RuPtRh₂Al₈ in C2/m, #12 | DFT (PBE) | Rh-site bond length averaged over the 10 nearest neighbours: 2.614 Å